Calculations on InPd5Zr4 in P4/mmm, tetragonal with r2SCAN-L yield a computed E_gap of 0.0 eV.